DFT results

formula & symmetry & system & theory & remark & surface energy [J/m2] \\
\hline
NbIr₈(100) surface & I4/mmm & 8.2 Å thin film & TM & doubtful: it includes the strain energy of another functional's geometry & 3.64 \\
Mn₂FeB₂(101) surface & P4/mbm & 7.7 Å thin film & HSE06 hybrid DFT & doubtful: it includes the strain energy of another functional's geometry & 2.76 \\
Nb₄V₂Mo₃(101̄0) surface & P3̄m1 & 7.8 Å thin film & PET-OMAD-S (machine-learned potential) & - & 2.78 \\
LaBiO₂Se(010) surface & P2₁/m & 4.1 Å thin film & r²SCAN+D4 & - & 0.63 \\
ZrCr₆Ge₆(101̄1) surface & P6/mmm & 3.8 Å thin film & r2SCAN meta-GGA & - & 1.54 \\
ZrIr6Al5 & Cmmm & (010) surface, 6.3 Å film & DFT-LDA & doubtful: it includes the strain energy of another functional's geometry & 2.75 \\
KTlCl₄(101) surface & I4₁/a & 12.6 Å thin film & TPSS & doubtful: it includes the strain energy of another functional's geometry & 0.06 \\
Li₄CuNBr₂(100) surface & Immm & 3.6 Å thin film & r2SCAN meta-GGA & - & 0.65 \\
ZrPd₂O₆(112̄0) surface & P3̄1m & 7.6 Å thin film & SevenNet-l3i5 (machine-learned potential) & - & 1.13 \\
CaPt₂In(101̄0) surface & P6₃/mmc & 7.9 Å thin film & DFT (PBEsol) & - & 1.37 \\
Mg₂LaPt₂(100) surface & I4/mmm & 10.2 Å thin film & SevenNet-l3i5 (machine-learned potential) & - & 0.81 \\
YLuO3 & R-3 & (0001) surface, 19.8 Å film & r2SCAN meta-GGA & - & 1.59 \\
YPd2Au8 & C2/m & (100) surface, 7.2 Å film & r2SCAN meta-GGA & - & 1.20 \\
Hf₄TaN₄(001) surface & I4/m & 6.8 Å thin film & SCAN+rVV10 & doubtful: it includes the strain energy of another functional's geometry & 2.06 \\
Sc₂Au₃In(101̄0) surface & P3̄m1 & 4.1 Å thin film & HSE06 hybrid DFT & doubtful: it includes the strain energy of another functional's geometry & 1.19 \\
CePd₂Si₂(100) surface & I4/mmm & 8.3 Å thin film & SevenNet-l3i5 (machine-learned potential) & - & 1.21 \\
strontium titanium oxide(112̄0) surface & R3̄ & 5.4 Å thin film & HSE06 hybrid DFT & - & 0.58 \\
CsNa₂Bi(0001) surface & P3̄m1 & 11.4 Å thin film & HSE06 hybrid DFT & - & 0.03 \\
In₃Ga₂P₅(100) surface & I4̄m2 & 8.0 Å thin film & PET-OMAD-S (machine-learned potential) & - & 0.74 \\
La₂Ni₄P₃(100) surface & I4̄m2 & 3.9 Å thin film & DFT (PBEsol) & - & 1.62 \\
LuAgTe2 & P-421m & (001) surface, 9.2 Å film & r²SCAN+D3(BJ)-ATM+SOC & doubtful: it includes the strain energy of another functional's geometry & 0.48 \\
Rh₃In₄(0001) surface & R3̄m & 14.5 Å thin film & LDA (VWN) & doubtful: it includes the strain energy of another functional's geometry & 1.20 \\
HfRh₂Al₅(100) surface & I4/mmm & 10.1 Å thin film & HSE06 hybrid DFT & doubtful: it includes the strain energy of another functional's geometry & 2.03 \\
Rb₂NiCl₅(100) surface & I4mm & 17.6 Å thin film & HSE06 hybrid DFT & - & 0.11 \\
TiRuRhAl(110) surface & F4̄3m & 10.6 Å thin film & r²SCAN-L & doubtful: it includes the strain energy of another functional's geometry & 2.44 \\
Cs2CaClI3 & Immm & (010) surface, 9.1 Å film & r2SCAN meta-GGA & - & 0.16 \\
CrIr₄(001) surface & I4/m & 3.8 Å thin film & DFT (PBEsol) & - & 3.33 \\
Mg₂Au₃Bi(101) surface & P4/mmm & 15.8 Å thin film & rVV10 & doubtful: it includes the strain energy of another functional's geometry & 1.03 \\
CsFe2Se3 & Cmcm & (110) surface, 22.1 Å film & HSE06 hybrid DFT & doubtful: it includes the strain energy of another functional's geometry & 0.03 \\
BeCdSe2 & Pmn21 & (100) surface, 9.7 Å film & PET-MAD-S 1.6 (machine-learned potential) & - & 0.33 \\
NiAuIn₂(112̄0) surface & P3̄m1 & 4.2 Å thin film & HISS & doubtful: it includes the strain energy of another functional's geometry & 1.00 \\
Zr₂AlC(112̄0) surface & R3̄m & 8.2 Å thin film & r²SCAN+SOC & doubtful: it includes the strain energy of another functional's geometry & 2.22 \\